DFT results

At the hybrid DFT (HSE06) level, a Ga<sub>Si</sub>-Te<sub>Si</sub> pair in c-elemental silicon (charge 0, spin 1/2, about C3v symmetry, nucleus: Si with 4 Si at 2.36 Å, 4.48 Å from the atom with the most spin, mean of 3 alike, the higher in isotropic coupling's size of 2 such) (remark: the cell is far too small for this state; sensitive to the k-mesh; the isotropic part lacks core polarization) shows an isotropic ²⁹Si hyperfine coupling a of -22.9 MHz and an axial ²⁹Si hyperfine coupling b (A∥ = a + 2b) of 0.07 MHz.
According to r²SCAN on HSE06 geometries, an O<sub>C</sub>-S<sub>C</sub> pair in 4H-carborundum (4H polytype, charge +1, spin 1/2, on the hexagonal site of C and the hexagonal site of C, about C1 symmetry, nucleus: Si with 1 O at 1.77 Å and 3 C at 1.84 to 1.88 Å, 3.22 Å from the atom with the most spin) (remark: probably depends on the cell's size; sensitive to the k-mesh; rough, as it's sensitive to the k-mesh; the isotropic part lacks core polarization) has an isotropic ²⁹Si hyperfine coupling a of -54.1 MHz and an axial ²⁹Si hyperfine coupling b (A∥ = a + 2b) of -1.22 MHz.